| compound | symmetry | system | theory | density of states within about 0.4 eV of the Fermi energy [states/eV per atom] |
|---|---|---|---|---|
| Ta3Mn | Pm-3n | substitutional tungsten on the tantalum site, substitution level 1/24 | PBEsol | 1.021 |
| Ba3In2BiSb3 | Cm | - | AM05 | 0.231 |